{"compound": "post-perovskite calcium ruthenium trioxide", "method": "LDA (VWN)", "remark": "doubtful: a missing or small moment may come from starting with too little spin, or none", "calculated band gap [eV]": 0.0, "experiment": "CaRuO3 (Pnma): band gap = 0 eV (a metal, no gap)"}
{"compound": "RbMg4P2As", "space_group": "P4/mmm, #123", "method": "DFT-LDA", "calculated band gap [eV]": 1.1}
{"compound": "CaLaPdGa", "space_group": "F-43m, #216", "method": "DFT (r2SCAN)", "calculated band gap [eV]": 0.0}
{"compound": "NbMo2Ru", "space_group": "Ama2, #40", "method": "hybrid DFT (HSE06)", "calculated band gap [eV]": 0.0}
{"compound": "SrIrCd2", "space_group": "Cm", "method": "hybrid DFT (HSE06)", "calculated band gap [eV]": 0.0}
{"compound": "KRbLaYTe4", "space_group": "P2/m", "method": "evGW@r2SCAN", "calculated band gap [eV]": 2.8}
{"compound": "ScSbNi2O6", "space_group": "R3, #146", "method": "r2SCANh", "remark": "not the ground state", "calculated band gap [eV]": 3.9}
{"compound": "SrScRu2Ge2", "space_group": "P4mm, #99", "method": "hybrid DFT (HSE06)", "calculated band gap [eV]": 0.0}
{"compound": "In3ScO6", "space_group": "R-3, #148", "method": "evGW0@r2SCAN", "calculated band gap [eV]": 3.5}
{"compound": "Mo3SiGe5", "space_group": "C2", "method": "HISS", "calculated band gap [eV]": 0.5}
{"compound": "Cs2AuBr", "space_group": "R3m, #160", "system": "lattice fixed to that of Cs2AuI", "method": "RS-DDH", "calculated band gap [eV]": 4.5}
{"compound": "LaAuS2", "space_group": "R-3m, #166", "method": "hybrid DFT (HSE06)", "calculated band gap [eV]": 3.2}